First-principles data

| compound | space group | theory | result |
|---|---|---|---|
| Fe2Sc3F15 | P4/mmm | r2SCAN+U | in-plane strain for the best match to the Fe(001) substrate without symmetry breaking 2.2 % |
| Mn4Ru2TlTe2 | P4/nmm | DFT (r2SCAN) | in-plane strain for the best match to the Fe(001) substrate without symmetry breaking 0.3 %; minimal coincident interface area (MCIA) with Fe(001) at 2% tolerance 16 Å²; epitaxial strain on Fe(001) (best simple match) 0.3 % |
| CuNi3O4 | P4/nmm | DFT (r2SCAN) | in-plane strain for the best match to the Fe(001) substrate without symmetry breaking 1.4 %; minimal coincident interface area (MCIA) with Fe(001) at 2% tolerance 8.00 Å²; misfit strain for the best simple symmetry-preserving match to Fe(001) 1.4 %; epitaxial strain on Fe(001) (best simple match) 1.4 % |
| Nd2Cr9O10 | P-42m | DFT (r2SCAN) | in-plane strain for the best match to the Fe(001) substrate without symmetry breaking 1.1 %; minimal coincident interface area (MCIA) with Fe(001) at 2% tolerance 16 Å²; misfit strain for the best simple symmetry-preserving match to Fe(001) 1.1 %; epitaxial strain on Fe(001) (best simple match) 1.1 % |
| Mn5Co2Al3 | P4/mmm | DFT (r2SCAN) | in-plane strain for the best match to the Fe(001) substrate without symmetry breaking 2.6 %; minimal coincident interface area (MCIA) with Fe(001) at 2% tolerance 131 Å²; epitaxial strain on Fe(001) (best simple match) 2.6 % |
| LaMnSiH | P4/nmm | DFT (r2SCAN) | in-plane strain for the best match to the Fe(001) substrate without symmetry breaking 2.1 %; minimal coincident interface area (MCIA) with Fe(001) at 2% tolerance 140 Å²; misfit strain for the best simple symmetry-preserving match to Fe(001) 2.1 %; epitaxial strain on Fe(001) (best simple match) 2.1 % |
| perovskite potassium cobalt trifluoride | - | DFT (r2SCAN) | in-plane strain for the best match to the Fe(001) substrate without symmetry breaking 0.1 %; minimal coincident interface area (MCIA) with Fe(001) at 2% tolerance 16 Å²; epitaxial strain on Fe(001) (best simple match) 0.1 % |
| Bi2Mn2O3Se2 | I4/mmm | DFT (r2SCAN) | in-plane strain for the best match to the Fe(001) substrate without symmetry breaking 1.2 %; minimal coincident interface area (MCIA) with Fe(001) at 2% tolerance 16 Å²; misfit strain for the best simple symmetry-preserving match to Fe(001) 1.2 %; epitaxial strain on Fe(001) (best simple match) 1.2 % |
| Ba3Fe2O5Br2 | I4/mmm | DFT (r2SCAN) | in-plane strain for the best match to the Fe(001) substrate without symmetry breaking 0.1 %; minimal coincident interface area (MCIA) with Fe(001) at 2% tolerance 16 Å²; misfit strain for the best simple symmetry-preserving match to Fe(001) 0.1 %; epitaxial strain on Fe(001) (best simple match) 0.1 % |
| NdMnSiH | P4/nmm | DFT (r2SCAN) | in-plane strain for the best match to the Fe(001) substrate without symmetry breaking 0.1 %; minimal coincident interface area (MCIA) with Fe(001) at 2% tolerance 16 Å²; misfit strain for the best simple symmetry-preserving match to Fe(001) 0.1 %; epitaxial strain on Fe(001) (best simple match) 0.1 % |
| ThFe2Ge2 | I4/mmm | DFT (r2SCAN) | in-plane strain for the best match to the Fe(001) substrate without symmetry breaking 0.0 %; minimal coincident interface area (MCIA) with Fe(001) at 2% tolerance 16 Å²; epitaxial strain on Fe(001) (best simple match) 0.0 % |